DFT (PBEsol) predicts that interstitial nitrogen at the metastable variant of the coincidence interface of θ-phase CuAl2(001) with Al termination and TaN(0001) with the WC structure and Ta termination (one solute per 1.08 nm² of interface, lattice-matched at 3:15 surface cells with a 15° twist, mismatch strain of 0.1% and -3.7% taken up by TaN) (remark: not checked against measurements; an idealized interface, with no sites tried inside the TaN; the clean interface may be only metastable; it's nearly two separate defects in one place; may depend strongly on the coverage) has a segregation energy for the energetically preferred site, interstitial solute in bulk CuAl2 as reference (negative = stable segregation) of -0.55 eV.